First-principles data

Formula	Space group	Method	Remark	ΔH_mix relative to BaAg2SiS3Se (Cm) and BaAg2SiTe3Se (Cm) [meV per atom]
monoclinic Ag2BaS2SeSiTe	Cm	BLYP	doubtful: the cell and its end members may not have kept one structure	13.62